Simulation summary

amorphous Al2O3 with 7.2 OH per nm², reaction O-H* + MoCl5 → O-MoCl4* + HCl at a full inhibitor layer of 1,2-ethanedithiol (bound by ethanedithiol + OH* → C2H5S2* + H2O; 2.7 per nm²), 1.11 nm² cell, gas at 10 Pa; transition-state theory on optB88-vdW//r²SCAN+rVV10 (remark: not checked against measurements; an unconfirmed saddle; one patch of a glass that a learned potential made; the separated products may be too high; the slab has a lower form; with estimated vibrations); log10 of the net rate per site in s⁻¹, ignoring competing reactions (250 °C): -5.8; log10 of the net rate per site in s⁻¹, ignoring competing reactions (400 °C): -5.0; log10 of the net rate per site in s⁻¹, ignoring competing reactions (550 °C): -4.5
amorphous SiO2 with 4.1×10¹⁴ OH/cm², reaction [C6H5O3P]H* + Ru(EtCp)2 → [C6H5O3P]Ru(EtCp)* + EtCpH (Ru(EtCp)2 = bis(ethylcyclopentadienyl)ruthenium) at a full inhibitor layer of phenylphosphonic acid (bound by PhPO3H2 + OH* → PC6H6O3* + H2O; 3.4 per nm²), 1.45 nm² periodic slab, gas held at 10 Pa; transition-state theory on rev-vdW-DF2//r²SCAN+rVV10 (remark: not checked against measurements; from a constrained structure, not a true saddle; one patch of a glass that a learned potential made; the slab has a lower form; with estimated vibrations); log10 of the net rate per site in s⁻¹, ignoring competing reactions (150 °C): -25.0; log10 of the net rate per site in s⁻¹, ignoring competing reactions (250 °C): -20.9; log10 of the net rate per site in s⁻¹, ignoring competing reactions (350 °C): -18.0
Cu(111) (clean surface), reaction HfCl4 → HfCl3* + Cl* at a full inhibitor layer of isopropanol (bound by iPrOH → C3H7O* + ½ H2; 3.4 per nm²), less one molecule per cell,, 1.48 nm² periodic slab, gas held at 10 Pa; transition-state theory on optB88-vdW//r²SCAN+rVV10 (remark: not checked against measurements; a lower path may exist; the product can fall back, so it assumes a further step that takes 1 s; with estimated vibrations); log10 of the net rate per site in s⁻¹, ignoring competing reactions (150 °C): -5.0; log10 of the net rate per site in s⁻¹, ignoring competing reactions (250 °C): -6.4; log10 of the net rate per site in s⁻¹, ignoring competing reactions (350 °C): -7.3
Mo(110) (clean surface), reaction MoO2Cl2 → MoO2Cl2* (between the inhibitors) at a full inhibitor layer of hexanethiol (bound by HexSH → C6H13S* + ½ H2; 5.9 per nm²), 1.54 nm² periodic slab, gas held at 10 Pa; transition-state theory on optB88-vdW//r²SCAN+rVV10 (remark: not checked against measurements; from a constrained structure, not a true saddle; other bonds change too; the inhibitors move aside, over an unknown barrier; the top may be a constrained point on the way into the layer; with estimated vibrations); log10 of the net rate per site in s⁻¹, ignoring competing reactions (250 °C): -15.4; log10 of the net rate per site in s⁻¹, ignoring competing reactions (400 °C): -12.1; log10 of the net rate per site in s⁻¹, ignoring competing reactions (550 °C): -9.9
amorphous HfO2 with 6.7×10¹⁴ OH/cm², reaction O-H* + Hf(NMe2)4 → O-Hf(NMe2)3* + HNMe2 (Hf(NMe2)4 = tetrakis(dimethylamido)hafnium) at a full inhibitor layer of FC6H4NH2 (bound by FC6H4NH2 + OH* → C6H5NF* + H2O; 3.3 per nm²), less one molecule per cell,, 1.19 nm² periodic slab, gas held at 10 Pa; transition-state theory on optB88-vdW//r²SCAN+rVV10 (remark: not checked against measurements; one patch of a glass that a learned potential made; with estimated vibrations); log10 of the net rate per site in s⁻¹, ignoring competing reactions (150 °C): 1.4; log10 of the net rate per site in s⁻¹, ignoring competing reactions (250 °C): 0.5; log10 of the net rate per site in s⁻¹, ignoring competing reactions (350 °C): -0.5
Si(100)-(2×1), with one H on each dimer atom, reaction Si-H* + Hf(OiPr)4 → Si-OiPr* + HfH(OiPr)3 (Hf(OiPr)4 = tetraisopropoxohafnium), 2.36 nm² cell, gas at 10 Pa; transition-state theory on optB88-vdW//r²SCAN+rVV10 (remark: r2SCAN+rVV10 missed its lab check on sticking probabilities); log10 of the net rate per site in s⁻¹, ignoring competing reactions (150 °C): -3.6; log10 of the net rate per site in s⁻¹, ignoring competing reactions (250 °C): -3.5; log10 of the net rate per site in s⁻¹, ignoring competing reactions (350 °C): -3.5; log10 of the net rate per site in s⁻¹, ignoring competing reactions (450 °C): -3.5
distorted cubic TaN(100), bare, reaction MoCl5 → MoCl4* + Cl*, 1.54 nm² periodic slab, gas held at 10 Pa; transition-state theory on optB88-vdW//r²SCAN+rVV10 (remark: r2SCAN+rVV10 missed its lab check on sticking probabilities; a structure isn't fully relaxed; from a constrained structure, not a true saddle; includes a rearrangement of the surface; its electronic state is in doubt; the ideal slab's distortion is peculiar to this cell; the product can fall back, so it assumes a further step that takes 1 s; with estimated vibrations); log10 of the net rate per site in s⁻¹, ignoring competing reactions (150 °C): 2.7; log10 of the net rate per site in s⁻¹, ignoring competing reactions (250 °C): 2.3; log10 of the net rate per site in s⁻¹, ignoring competing reactions (350 °C): 1.8; log10 of the net rate per site in s⁻¹, ignoring competing reactions (450 °C): 1.5
bare TiN(100), reaction ZrCp(NMe2)3 → Zr(NMe2)3* + C5H5* (ZrCp(NMe2)3 = (cyclopentadienyl)tris(dimethylamido)zirconium), 1.16 nm² cell, gas at 10 Pa; transition-state theory on rev-vdW-DF2//r²SCAN+rVV10 (remark: this method missed its lab check on sticking probabilities; crowded by its periodic images; from a constrained structure, not a true saddle; the product can fall back, so it assumes a further step that takes 1 s; with estimated vibrations); log10 of the net rate per site in s⁻¹, ignoring competing reactions (150 °C): -0.8; log10 of the net rate per site in s⁻¹, ignoring competing reactions (250 °C): -1.9; log10 of the net rate per site in s⁻¹, ignoring competing reactions (350 °C): -4.5; log10 of the net rate per site in s⁻¹, ignoring competing reactions (450 °C): -6.3
GaN(0001) with three OH and one H2O per four surface Ga atoms, reaction O-H* + HfCl4 → O-HfCl3* + HCl, 1.05 nm² periodic slab, gas held at 10 Pa; transition-state theory on rev-vdW-DF2//r²SCAN+rVV10 (remark: this method missed its lab check on sticking probabilities; a lower path may exist; includes a surface proton's move; other bonds change too; the polar slab has an unscreened field; the slab has a lower form); log10 of the net rate per site in s⁻¹, ignoring competing reactions (150 °C): 4.2; log10 of the net rate per site in s⁻¹, ignoring competing reactions (250 °C): 4.1; log10 of the net rate per site in s⁻¹, ignoring competing reactions (350 °C): 4.1; log10 of the net rate per site in s⁻¹, ignoring competing reactions (450 °C): 4.0
hydroxylated hexagonal La2O3(0001), with 10.0 OH per nm², reaction HfCl4 → HfCl3* + Cl* at a full inhibitor layer of aniline (bound by aniline + OH* → C6H6N* + H2O; 3.3 per nm²), less one molecule per cell,, 1.20 nm² cell, gas at 10 Pa; transition-state theory on HSE06-D3(BJ)//r²SCAN+rVV10 (remark: not checked against measurements; from a constrained structure, not a true saddle; other bonds change too; the inhibitors move aside, over an unknown barrier; the slab has a lower form; the surface has many forms, and lower ones may exist; with estimated vibrations); log10 of the net rate per site in s⁻¹, ignoring competing reactions (150 °C): 4.2; log10 of the net rate per site in s⁻¹, ignoring competing reactions (250 °C): 4.1; log10 of the net rate per site in s⁻¹, ignoring competing reactions (350 °C): 4.1
amorphous Si3N4 with 4.3 NH2 and 4.3 NH per nm², carrying the product of N-H* + Ru(cymene)(chd) → N-Ru(cymene)(chd·H)*, reaction Ru(cymene)(chd·H)* + H2 → RuH(cymene)(chd·H)* + H* (with that H on an atom that held the fragment), 1.16 nm² periodic slab, gas held at 10 Pa; transition-state theory on HSE06-D3(BJ)//r²SCAN+rVV10 (remark: not checked against measurements; a lower path may exist; its edge-sharing tetrahedra may be unusually reactive; one patch of a glass that a learned potential made; the product can fall back, so it assumes a further step that takes 1 s; the reference surface relaxed to a lower form; the slab has a lower form; the surface rearranged as it relaxed; with estimated vibrations); log10 of the net rate per site in s⁻¹, ignoring competing reactions (150 °C): -12.6; log10 of the net rate per site in s⁻¹, ignoring competing reactions (250 °C): -12.4; log10 of the net rate per site in s⁻¹, ignoring competing reactions (350 °C): -12.2; log10 of the net rate per site in s⁻¹, ignoring competing reactions (450 °C): -12.1
Si0.5Ge0.5(100)-(2×1), with one Cl on each dimer atom, reaction Cl* + Si3H8 → H* + SiH(SiH3)2Cl, 1.22 nm² cell, gas at 10 Pa; transition-state theory on HSE06-D3(BJ)//r²SCAN+rVV10 (remark: r2SCAN+rVV10 missed its lab check on sticking probabilities; one random arrangement of the alloy); log10 of the net rate per site in s⁻¹, ignoring competing reactions (150 °C): -13.5; log10 of the net rate per site in s⁻¹, ignoring competing reactions (250 °C): -11.1; log10 of the net rate per site in s⁻¹, ignoring competing reactions (350 °C): -9.5; log10 of the net rate per site in s⁻¹, ignoring competing reactions (450 °C): -8.3
W(110) (clean surface), reaction Hf(NMe2)4 → C8H23HfN4* + H* (by C-H scission; Hf(NMe2)4 = tetrakis(dimethylamido)hafnium) at a full inhibitor layer of benzenethiol (bound by PhSH → C6H5S* + ½ H2; 2.0 per nm²), less one molecule per cell,, 1.48 nm² periodic slab, gas held at 10 Pa; transition-state theory on optB88-vdW//r²SCAN+rVV10 (remark: not checked against measurements; assumes that the H is carried off; with estimated vibrations); log10 of the net rate per site in s⁻¹, ignoring competing reactions (150 °C): 4.1; log10 of the net rate per site in s⁻¹, ignoring competing reactions (250 °C): 4.1; log10 of the net rate per site in s⁻¹, ignoring competing reactions (350 °C): 4.0
bare Ru(0001), reaction [C8H17O3P]H* + RuO4 → [C8H17O3P]ORuO2(OH)* at a full inhibitor layer of octylphosphonic acid (bound by OctPO3H2 → PC8H18O3* + ½ H2; 5.7 per nm²), 1.57 nm² cell, gas at 10 Pa; transition-state theory on rev-vdW-DF2//r²SCAN+rVV10 (remark: not checked against measurements; with estimated vibrations); log10 of the net rate per site in s⁻¹, ignoring competing reactions (150 °C): -8.2; log10 of the net rate per site in s⁻¹, ignoring competing reactions (250 °C): -6.8; log10 of the net rate per site in s⁻¹, ignoring competing reactions (350 °C): -5.8
Ru(0001) surface covered by disordered RuO2 with 3.8 OH/nm² (Ru native-oxide model), reaction O-H* + Ru(tmm)(CO)3 → O-Ru(CO)3(tmm·H)* (Ru(tmm)(CO)3 = tricarbonyl(trimethylenemethane)ruthenium) at a full inhibitor layer of pyridine (bound by pyridine → pyridine*; 1.9 per nm²), 1.57 nm² periodic slab, gas held at 10 Pa; transition-state theory on rev-vdW-DF2//r²SCAN+rVV10 (remark: not checked against measurements; its electronic state is in doubt; one patch of a glass that a learned potential made; the product can fall back, so it assumes a further step that takes 1 s; the reference layer relaxed to a lower form; with estimated vibrations); log10 of the net rate per site in s⁻¹, ignoring competing reactions (150 °C): -9.5; log10 of the net rate per site in s⁻¹, ignoring competing reactions (250 °C): -10.3; log10 of the net rate per site in s⁻¹, ignoring competing reactions (350 °C): -10.9
native cobalt oxide, modelled as wurtzite CoO(0001) with 5.7 bridging OH/nm², reaction O-H* + HfCl4 → O-HfCl3* + HCl at a full inhibitor layer of 3-hexyne (bound by hexyne + H* → C6H11*; 2.8 per nm²), less one molecule per cell,, 1.40 nm² periodic slab, gas held at 10 Pa; transition-state theory on r²SCAN+rVV10 (remark: not checked against measurements; from a constrained structure, not a true saddle; the products lie above the transition state; with estimated vibrations); log10 of the net rate per site in s⁻¹, ignoring competing reactions (150 °C): 0.0; log10 of the net rate per site in s⁻¹, ignoring competing reactions (250 °C): 2.5; log10 of the net rate per site in s⁻¹, ignoring competing reactions (350 °C): 3.9
Pt(111) (clean surface), reaction Hf(NMe2)4 → C8H23HfN4* + H* (by C-H scission; Hf(NMe2)4 = tetrakis(dimethylamido)hafnium) at a full inhibitor layer of butanal (bound by butanal → C4H7O* + ½ H2; 5.4 per nm²), 1.67 nm² periodic slab, gas held at 10 Pa; transition-state theory on optB88-vdW//r²SCAN+rVV10 (remark: not checked against measurements; a product has no bond to the surface, and might desorb; an unconfirmed saddle; assumes that the H is carried off; the inhibitors move aside, over an unknown barrier; the reference layer relaxed to a lower form; with estimated vibrations); log10 of the net rate per site in s⁻¹, ignoring competing reactions (150 °C): -18.4; log10 of the net rate per site in s⁻¹, ignoring competing reactions (250 °C): -16.1; log10 of the net rate per site in s⁻¹, ignoring competing reactions (350 °C): -14.4
hydroxylated rutile SnO2 (110) slab with 4.7 terminal OH/nm² and 4.7 bridging OH/nm², reaction O-H* + MoO2Cl2 → O-MoOCl2(OH)*, 1.29 nm² periodic slab, gas held at 10 Pa; transition-state theory on optB88-vdW//r²SCAN+rVV10 (remark: r2SCAN+rVV10 missed its lab check on sticking probabilities; a lower path may exist; other bonds change too; sensitive to the slab's thickness; the product can fall back, so it assumes a further step that takes 1 s; the product is barely a minimum; with estimated vibrations); log10 of the net rate per site in s⁻¹, ignoring competing reactions (150 °C): -4.6; log10 of the net rate per site in s⁻¹, ignoring competing reactions (250 °C): -6.3; log10 of the net rate per site in s⁻¹, ignoring competing reactions (350 °C): -7.4; log10 of the net rate per site in s⁻¹, ignoring competing reactions (450 °C): -8.2
bare Ir(111), reaction Ru(tmm)(CO)3 → C7H5O3Ru* + H* (by C-H scission; Ru(tmm)(CO)3 = tricarbonyl(trimethylenemethane)ruthenium) at a full inhibitor layer of aniline (bound by aniline → aniline*; 1.3 per nm²), less one molecule per cell,, 1.59 nm² cell, gas at 10 Pa; transition-state theory on r²SCAN+rVV10 (remark: not checked against measurements; assumes that the H is carried off; with estimated vibrations); log10 of the net rate per site in s⁻¹, ignoring competing reactions (150 °C): 4.2; log10 of the net rate per site in s⁻¹, ignoring competing reactions (250 °C): 4.2; log10 of the net rate per site in s⁻¹, ignoring competing reactions (350 °C): 4.1
Rh(111) (clean surface), reaction Ru(EtCp)2 → C14H17Ru* + H* (by C-H scission; Ru(EtCp)2 = bis(ethylcyclopentadienyl)ruthenium) at a full inhibitor layer of butanethiol (bound by BuSH → C4H9S* + ½ H2; 7.0 per nm²), less one molecule per cell,, 0.99 nm² periodic slab, gas held at 10 Pa; transition-state theory on optB88-vdW//r²SCAN+rVV10 (remark: not checked against measurements; a higher saddle may lie on the way; assumes that the H is carried off; its electronic state is in doubt; r2SCAN+rVV10's magnetism here may be an artefact; the reference layer relaxed to a lower form; with estimated vibrations); log10 of the net rate per site in s⁻¹, ignoring competing reactions (150 °C): -37.0; log10 of the net rate per site in s⁻¹, ignoring competing reactions (250 °C): -30.2; log10 of the net rate per site in s⁻¹, ignoring competing reactions (350 °C): -25.5
AlN(0001) with three NH2 and one NH3 per four surface Al atoms, reaction N-H* + Si(nPr)(OMe)3 → N-Si(nPr)(OMe)2* + MeOH (Si(nPr)(OMe)3 = trimethoxy(propyl)silane), 1.00 nm² periodic slab, gas held at 10 Pa; transition-state theory on r²SCAN+rVV10 (remark: this method missed its lab check on sticking probabilities; a higher saddle may lie on the way; an unconfirmed saddle; from a constrained structure, not a true saddle; the polar slab has an unscreened field); log10 of the net rate per site in s⁻¹, ignoring competing reactions (150 °C): -20.3; log10 of the net rate per site in s⁻¹, ignoring competing reactions (250 °C): -17.4; log10 of the net rate per site in s⁻¹, ignoring competing reactions (350 °C): -15.5; log10 of the net rate per site in s⁻¹, ignoring competing reactions (450 °C): -14.0
Co(0001) with 1 ML of H in fcc hollow sites, reaction Ru(EtCp)2 → Ru(EtCp)* + EtCp* (Ru(EtCp)2 = bis(ethylcyclopentadienyl)ruthenium), 0.84 nm² periodic slab, gas held at 10 Pa; transition-state theory on rev-vdW-DF2//r²SCAN+rVV10 (remark: this method missed its lab check on sticking probabilities; a higher saddle may lie on the way; an unconfirmed saddle; another reaction may be faster; crowded by its periodic images; the product can fall back, so it assumes a further step that takes 1 s; with estimated vibrations); log10 of the net rate per site in s⁻¹, ignoring competing reactions (150 °C): -22.0; log10 of the net rate per site in s⁻¹, ignoring competing reactions (250 °C): -20.5; log10 of the net rate per site in s⁻¹, ignoring competing reactions (350 °C): -19.4; log10 of the net rate per site in s⁻¹, ignoring competing reactions (450 °C): -18.6
hydroxylated wz-ZnO(0001) slab with a bridging OH surface density of 5.6 nm⁻², reaction [C4H9S]* + HfCl4 → Cl* + [C4H9S]HfCl3* at a full inhibitor layer of butanethiol (bound by BuSH + OH* → C4H9S* + H2O; 5.5 per nm²), 1.44 nm² periodic slab, gas held at 10 Pa; transition-state theory on r²SCAN+rVV10 (remark: not checked against measurements; from a constrained structure, not a true saddle; in the adsorbed product the ligand only bridges to the surface; other bonds change too; the polar slab has an unscreened field; the product can fall back, so it assumes a further step that takes 1 s; the top may be a constrained point on the way into the layer; the top of the way in, as none of the reaction's own was located; with estimated vibrations); log10 of the net rate per site in s⁻¹, ignoring competing reactions (150 °C): -23.1; log10 of the net rate per site in s⁻¹, ignoring competing reactions (250 °C): -19.3; log10 of the net rate per site in s⁻¹, ignoring competing reactions (350 °C): -18.2